Simulation summary

Al₃GaP₄ (space group P4̄3m) by HSE06+D3(BJ) (remark: doubtful: it includes the strain energy of another functional's geometry) => ΔE_mix vs. F4̄3m AlP and F4̄3m GaP 2.153 meV/atom